rev-vdW-DF2 predicts that the CH3NH2/W(110) adsorption system has a shortest bond from adsorbate N to surface W of 2.29 Å, a C-H bond length within the adsorbate of 1.10 Å, a C-N bond length within the adsorbate of 1.48 Å and a N-H bond length within the adsorbate of 1.03 Å.